Calculations on the (101) AgCaPd6 surface (P4/mmm) with r2SCAN+rVV10 yield a work function of 4.3 eV.
With r2SCAN, we obtain for the (111) surface of TaWPt2 (P4/mmm) a work function of 5.0 eV.
With r2SCAN, we obtain for the (130) B3CoRe3 surface (Cmcm) (without spin polarization) a work function of 5.2 eV.
Calculations on the (110) AlPt3 surface (Pm-3m) with r2SCAN yield a work function of 4.8 eV.
Calculations on the (101) CrSi2 surface (I4/mmm) (without spin polarization) with r2SCAN yield a work function of 5.0 eV. Measurements on CrSi2 (C40, P6222) find a work function of 3.9 eV.
Calculations on the (211) surface of TiFe (Pm-3m) (no spin) with r2SCAN yield a work function of 3.5 eV.
With r2SCAN+rVV10, we obtain for the (100) LuSb2Sc surface (I41/amd) a work function of 4.3 eV.
Calculations on the (0001) Hf2TaW3 surface (R-3m) with r2SCAN yield a work function of 3.0 eV.
With r2SCAN+rVV10, we obtain for the (0001) CoTh surface (R-3m) a work function of 3.4 eV.
Calculations on the (111) spinel LiO4Ti2 surface (Fd-3m) with r2SCAN yield a work function of 3.0 eV.
With r2SCAN, we obtain for the (112) AlFe2RuSc2 surface (Cmcm) a work function of 3.4 eV.
With r2SCAN, we obtain for the (0001) surface of Ni9RuCu2 (P-3m1) a work function of 4.9 eV.
With r2SCAN, we obtain for the (011) Ca2Cu2Ga surface (Immm) a work function of 2.5 eV.
With r2SCAN, we obtain for the (100) orthorhombic Co2Si surface a work function of 4.4 eV.
With r2SCAN, we obtain for the (110) FeGa surface (P4/mmm) a work function of 4.5 eV.
Calculations on the (110) GaHg2Ta surface (P4/mmm) with r2SCAN yield a work function of 4.4 eV.
With r2SCAN, we obtain for the (10-11) AuMnS2 surface (P63/mmc) a work function of 5.0 eV.
With r2SCAN, we obtain for the (110) Al12Hg4Mg13 surface (I-43m) a work function of 3.9 eV.
With r2SCAN, we obtain for the (311) GaRu2V surface (Fm-3m) a work function of 4.2 eV.
With r2SCAN+rVV10, we obtain for the (210) surface of PtHgCd2 (Fm-3m) a work function of 4.3 eV.
With r2SCAN, we obtain for the (10-11) C14 Os2Zr surface a work function of 3.8 eV.
Calculations on the (001) surface of MoZn (Cmme) with PBEsol yield a work function of 4.4 eV.
Calculations on the (11-21) surface of LaFe3Pt2 (P6/mmm) with r2SCAN yield a work function of 3.7 eV.
Calculations on the (10-10) CdHf2N2Sc surface (P63/mmc) with r2SCAN yield a work function of 3.7 eV.